crystal	space group	system	method	remark	result
Ti4TaCrSi4	P3m1	-	HSE06	doubtful	average volume per atom 17.7 Å³ per atom
Al3BAs3Sb	Amm2, #38	-3% uniaxial strain along [001]	r2SCANh	-	computed smallest direct gap 1.452 eV